Benchmark for MgF2 (Pa-3)

Bulk modulus
- calculated, DFT-r2SCAN: 116 GPa
- calculated, DFT-PBEsol: 111.8 GPa
- calculated, PET-OMAD-S (machine-learned potential): 105.4 GPa
- calculated, r2SCAN+rVV10: 119 GPa
- measured: 123 GPa (PdF2 type)